First-principles data

Task: estimate the HSE06 result for aluminum tetraoxycarbide (Cmc21).
Answer: calculated smallest valence-to-conduction band separation at the same k-point 5.35 eV